Computed values

cubic ordered Mg₀.₂₅Zn₀.₇₅O (P4̄3m, cubic) (under uniaxial strain of -3% in the [001] direction) was studied in MACE-MPA-0 (machine-learned potential), where its atomic volume equals 12.3 Å^3/atom. Within PBEsol+DMFT, rhombohedral ordered TiGa₀.₅Al₁.₅ (R3̄m, rhombohedral) is found to have a max. long-lived d moment (PM state) of 0.129 μB and a largest instantaneous d-shell moment m_inst of 1.651 μB. Within PBEsol, monoclinic PbSn₅Te₆ (C2/m, monoclinic) (remark: without LO-TO splitting) is found to have a highest Γ-point phonon frequency of 119 cm⁻¹. rhombohedral PdPtBr₆ (R3̄, rhombohedral) was studied in PET-MAD-S 1.6 (machine-learned potential) (remark: without LO-TO splitting), where its highest Γ-point phonon frequency equals 203 cm⁻¹. orthorhombic CaInCl₃ (Cmcm, orthorhombic) was studied in PBEsol (remark: without LO-TO splitting), where its highest Γ-point phonon frequency equals 251 cm⁻¹. Within rVV10, solid hydrogen peroxide (HO) (+0.8% (110) biaxial strain) (remark: without LO-TO splitting) is found to have a highest Γ-point phonon frequency of 3196 cm⁻¹. Within PET-OMat-S (machine-learned potential), orthorhombic La₂AuNi₂ (Immm, orthorhombic) is found to have a B0 of 70 GPa. trigonal CsSrInCl₆ (P312, trigonal) was studied in optB88-vdW, where its electron band mass equals 0.79 m₀. Within HSE06, orthorhombic NaLi₂S₉ (Imm2, orthorhombic) is found to have a calculated band gap of 0.00 eV. cubic VTaNbIr (F4̄3m, cubic) (at the lattice parameters of TiTaNbIr) was studied in HSE06 (remark: doubtful), where its avg. Fermi velocity vF equals 2.962 10⁵ m/s. Within PET-MAD-S 1.6 (machine-learned potential), orthorhombic FrAg₄Br₅ (Immm, orthorhombic) is found to have an atomic volume of 29.5 Å^3/atom. tetragonal AgCd₂InS₄ (I4̄2m, tetragonal) (-1.5% (001) biaxial strain) was studied in HLE16, where its mean electronic dielectric constant ε∞ equals 4.543 and its mean long-wavelength refractive index equals 2.131. tetragonal Cs₂KZrOH₅ (I4mm, tetragonal) was studied in evGW0@PBEsol, where its calculated band gap equals 4.57 eV. Within PBEsol, trigonal BGa₂As₂Sb (P3m1, trigonal) is found to have a formation enthalpy of -0.05 eV/atom. Within SevenNet-l3i5 (machine-learned potential), monoclinic NaY₂AgSe₄ (P2/m, monoclinic) (under uniaxial strain of -3% in the [010] direction) (remark: without LO-TO splitting) is found to have a highest Γ-point phonon frequency of 215 cm⁻¹. Within r2SCAN+SOC, hexagonal PtZn₂Ge (P6₃/mmc, hexagonal) is found to have a formation enthalpy of -0.26 eV/atom.